| crystal | symmetry | system | functional | remark | result |
|---|---|---|---|---|---|
| wurtzite AlN | P63mc | Ag on Al's site, in the growth that favours it most, with chemical potentials relative to the elements of 0 eV for Ag and -2.23 eV for Al | r2SCAN with HSE06 band edges | not converged with the cell's size; not checked against measurements | formation energy with Fermi level at valence band top (charge +2) 5.13 eV; formation energy with Fermi level at valence band top (charge +1) 4.81 eV; formation energy with Fermi level at valence band top (charge 0) 6.07 eV; formation energy with Fermi level at valence band top (charge -1) 8.02 eV; formation energy with Fermi level at valence band top (charge -2) 10.76 eV; formation energy with Fermi level in mid gap 5.17 eV |
| 3C-silicon carbide | - | Pt incorporated on the C sublattice, in the growth that favours it most, with chemical potentials relative to the elements of -0.93 eV for Pt and -0.14 eV for C | r2SCAN with HSE06 band edges | not converged with the cell's size; the defect may not keep this charge in a larger cell; not checked against measurements | formation energy with Fermi level at valence band top (charge -1) 8.56 eV |
| ZnInGaO4 (indium gallium zinc oxide) | R3m | vanadium incorporated on the Zn sublattice, in the growth that favours it most, with chemical potentials relative to the elements of -2.22 eV for V and -0.21 eV for Zn | r2SCAN with HSE06 band edges | an unsure finite-size correction; not checked against measurements | formation energy with Fermi level at valence band top (charge +3) -7.03 eV; formation energy with Fermi level in mid gap -2.49 eV |
| rhombohedral yttrium oxyfluoride | - | S incorporated on the F sublattice, with the pure elements as reservoirs | HSE06 | an unsure finite-size correction; not checked against measurements | formation energy with Fermi level at valence band top (charge +5) -3.59 eV |
| o-hafnia | Pca21 | Y incorporated on the Hf sublattice, in the growth that favours it most, with chemical potentials relative to the elements of -8.42 eV for Y and -9.15 eV for Hf | r2SCAN with HSE06 band edges + a polaron self-interaction correction | not checked against measurements | formation energy with Fermi level at valence band top (charge 0) 2.00 eV |
| wurtzite InN | P63mc | interstitial F, with chemical potentials relative to the elements of -3.76 eV for F | r2SCAN with HSE06 band edges + a hydrogenic model with r2SCAN's band mass | an unsure finite-size correction; a lower state may be missing; not checked against measurements | formation energy with Fermi level at valence band top (charge 0) 3.18 eV |
| alpha-aluminium fluoride | - | Be incorporated on the Al sublattice, in the growth that favours it most, with chemical potentials relative to the elements of -8.34 eV for Be and -12.23 eV for Al | r2SCAN with HSE06 band edges | not checked against measurements | formation energy with Fermi level at valence band top (charge -1) 5.29 eV; formation energy with Fermi level in mid gap 0.04 eV |
| B-tantala | - | Ir incorporated on the Ta sublattice, in the growth that favours it most, with chemical potentials relative to the elements of -0.66 eV for Ir and -8.07 eV for Ta | r2SCAN with HSE06 band edges | not checked against measurements | formation energy with Fermi level at valence band top (charge +4) -2.33 eV; formation energy with Fermi level at valence band top (charge +3) -1.91 eV; formation energy with Fermi level at valence band top (charge +2) -1.18 eV; formation energy with Fermi level at valence band top (charge +1) -0.18 eV; formation energy with Fermi level at valence band top (charge 0) 1.65 eV; formation energy with Fermi level at valence band top (charge -1) 3.98 eV |